Simulation summary

Compound	System	Functional	Remark	Reaction barrier referenced to the separately adsorbed reactants [eV]
reaction CH3C(CH2)CHC(CH2)CH2* + O* → CH3C(CH)CHC(CH2)CH2* + OH* on the Ru(10-15) surface	-	RPBE//rev-vdW-DF2	-	2.36
step MoOCl4* + H* → MoOCl3* + HCl* on Mo(110) with a preadsorbed H coverage of 10.7 nm⁻²	A = 1.12 nm²	rev-vdW-DF2	this method missed its lab check on clean surfaces' barriers; an adsorbed state may be short-lived; it may split as it lands; the layer rearranges into a higher form than its reference, and a lower one may exist; only an estimate, as no saddle converged	2.12
reaction Ir(MeCp)(chd)* + O* → Ir(MeCp)* + cyclo[CH(O)CHCH2CH2CHCH]* on Ir(111)	chd: 1,3-cyclohexadiene	RPBE//rev-vdW-DF2	the path may rise further; only an estimate, as no saddle converged	1.16
reaction CHC(CF3)O* + O* → CC(CF3)O* + OH* on the Rh(111) surface	-	RPBE//rev-vdW-DF2	-	1.46